First-principles data

crystal	symmetry	method	average Sc 2p3/2 binding energy (core-hole method) [eV]	range of Sc 2p3/2 core-level binding energies across sites [eV]
ZnSc9N10	P-3m1	r²SCAN, with a core hole	397.84	0.89